We ran r²SCAN+SOC on MgZnCdGe3As6 [P1] and found that its enthalpy of formation is -0.19 eV/atom.

When CaNi4O8 [R-3m, rhombohedral] (-1% [0001] uniaxial strain) is calculated with DFT-r2SCAN (remark: without LO-TO splitting), the top zone-centre optical mode is 642 cm⁻¹.

We ran BEEF-vdW on Ca9Te2Se [C2/m] and found that its electronic DOS in a window of about ±0.4 eV centered on the Fermi energy is 0.803 states/eV per atom.

When CaCu2Sn2 [C2/m, monoclinic] (-0.5% [001] uniaxial strain) is calculated with BLYP, the computed Eg is 0.00 eV.